Simulation summary

We ran r²SCAN on iridium incorporated on the cobalt sublattice in Co2NiAgAl4 (C2/m, monoclinic) (1/8 substitution) and found that its lattice parameter along the a axis is 6.050 Å, its unit-cell parameter b is 12.02 Å, its c-axis length is 2.801 Å, its ⟨d⟩ from the doped site to its 14 NNs is 2.717 Å and its ΔV/V (per-atom volumes) is 1.306 %.
We ran r2SCAN+D3(BJ) on vanadium incorporated on the hafnium sublattice (site 1 of 2) in ordered Hf0.8Zr0.2S2 (P-3m1, trigonal) (1/12 substitution) and found that its lattice parameter along the a axis is 3.619 Å, its c-axis length is 29.25 Å, its ⟨d⟩ from the doped site to its 6 NNs is 2.432 Å and its ΔV/V (per-atom volumes) is -1.346 %.
We ran HSE06 on Cs3KAg2Sb2 (Pm, monoclinic) and found that its lattice parameter along the a axis is 6.860 Å, its unit-cell parameter b is 6.721 Å and its c-axis length is 7.481 Å.
When CeCo3B2 (P6/mmm) is calculated with GGA-PBEsol, the lattice parameter along the a axis is 4.975 Å and the c-axis length is 2.986 Å. In experiments on it, a = 5.061 Å (298 K).
When cadmium incorporated on the aluminum sublattice in Ta4AlC3 MAX phase (x_Cd = 16.7%) is calculated with r²SCAN, the lattice parameter along the a axis is 3.125 Å, the c-axis length is 24.32 Å, the ⟨d⟩ from the doped site to its 12 NNs is 3.035 Å and the ΔV/V (per-atom volumes) is 0.642 %.
When Ba3CaGe2O8 (P-3m1) is calculated with HSE06, the lattice parameter along the a axis is 5.907 Å and the c-axis length is 7.477 Å.
When Ti4TaAl5 (P2/m) is calculated with r²SCAN, the lattice parameter along the a axis is 6.945 Å, the unit-cell parameter b is 2.817 Å and the c-axis length is 8.630 Å.
We ran r2SCAN+D3(BJ) on SnTiS2Se2 (P-1, triclinic) and found that its lattice parameter along the a axis is 3.591 Å, its unit-cell parameter b is 6.362 Å, its c-axis length is 6.996 Å, its mass per unit volume is 4.746 g cm⁻³, its average nearest-neighbor distance ⟨dNN⟩ is 2.513 Å and its average distance from Ti to its 6 nearest neighbors is 2.533 Å.
We ran HSE06 on cobalt incorporated on the cadmium sublattice in chalcopyrite CdGeP2 (1/10 substitution) and found that its lattice parameter along the a axis is 5.723 Å, its c-axis length is 10.84 Å, its ⟨d⟩ from the doped site to its 4 NNs is 2.390 Å and its ΔV/V (per-atom volumes) is -1.321 %.
When Sc4RuCo (I422, tetragonal) is calculated with r²SCAN, the lattice parameter along the a axis is 6.311 Å and the c-axis length is 5.775 Å.
We ran r²SCAN on K substituting for Ti in C54 TiSi2 (Fddd) (12.5% K) and found that its lattice parameter along the a axis is 4.804 Å, its unit-cell parameter b is 8.507 Å, its c-axis length is 8.833 Å, its ⟨d⟩ from the doped site to its 10 NNs is 2.960 Å and its ΔV/V (per-atom volumes) is 7.751 %.
We ran r²SCAN on MgRh2Si (Fm-3m, cubic) and found that its lattice parameter along the a axis is 5.952 Å, its mass per unit volume is 8.136 g cm⁻³, its average nearest-neighbor distance ⟨dNN⟩ is 2.577 Å and its shortest nearest-neighbor distance is 2.577 Å.
When Hf4PdCu (Cmmm) is calculated with r²SCAN, the lattice parameter along the a axis is 4.497 Å, the unit-cell parameter b is 11.28 Å and the c-axis length is 4.489 Å.
We ran r²SCAN on TiWRu3Co3 (P-4m2, tetragonal) and found that its lattice parameter along the a axis is 3.706 Å and its c-axis length is 7.385 Å.
When zinc incorporated on the copper sublattice in Sc3Cu3SiGe2 (P31m, trigonal) (1/9 substitution) is calculated with r²SCAN, the lattice parameter along the a axis is 6.479 Å, the c-axis length is 3.949 Å, the ⟨d⟩ from the doped site to its 12 NNs is 2.827 Å and the ΔV/V (per-atom volumes) is 0.622 %.
We ran r²SCAN on phosphorus incorporated on the selenium sublattice (next to 3 Ca and 3 La) in Ca2LaSe3 (P-3m1, trigonal) (1/12 substitution) and found that its lattice parameter along the a axis is 4.226 Å, its c-axis length is 10.45 Å, its ⟨d⟩ from the doped site to its 6 NNs is 2.933 Å and its ΔV/V (per-atom volumes) is 0.060 %.